Calculated properties

Task: estimate the r²SCAN result for ordered LaGa0.5Al0.5O3 in P21/c (temperature: 300).
Answer: lattice thermal conductivity in its best direction at 300 K by the Boltzmann equation in r2SCAN 5.74 W/(m K), mean lattice thermal conductivity with one isotope of each element at 300 K by the Boltzmann equation in r2SCAN 5.02 W/(m K), share of the heat-carrying phonons' scattering that is by four-phonon collisions at 300 K by the Boltzmann equation in r2SCAN 10.1 %, free path beyond which half of the heat is carried at 300 K by the Boltzmann equation in r2SCAN 15.2 nm, lattice thermal conductivity along a at 300 K by the Boltzmann equation in r2SCAN 5.24 W/(m K) and lattice thermal conductivity along b at 300 K by the Boltzmann equation in r2SCAN 4.41 W/(m K)